r2SCAN+rVV10 gives Bi_2 adsorbed on the (2×1) O/W(110) surface with 0.50 ML O in triply coordinated sites (lowest flat-lying form) a min. d(Bi–Bi), intracluster of 3.05 Å, a minimum distance to surface W atoms of 2.83 Å, a Σq_Bader over the cluster atoms of 0.15 e, a net Hirshfeld spin moment of the cluster of 0.0 μ_B and an energy to detach the cluster from the support with its shape held frozen (positive if bound) of 4.12 eV.